Computed values

When RhY₆P₂S₃ (C2/m, no. 12) is calculated with r2SCAN, the absorption of a small sphere in water (400 to 700 nm) is 17 μm²/μm³ and the absorption of a small sphere in water (700 to 1350 nm) is 14 μm²/μm³. We ran r2SCAN on AlAg₃S₃ (P2₁/c, no. 14) and found that its calculated band gap is 0.87 eV. We ran r2SCAN shifted to the HSE06 gap on LaKO₂ (R-3m, no. 166) and found that its refractive index at long wavelengths is 1.84, its electronic permittivity is 3.37, its refractive index at 589 nm is 1.87, its birefringence at long wavelengths is 0.092, its birefringence at 589 nm is 0.100 and its Abbe number is 37. We ran r2SCAN+U on NiPtB₂O₆ (R-3, no. 148) and found that its electron mass (in the ab plane) is 3.2 m_e and its electron mass (along c) is 3.7 m_e.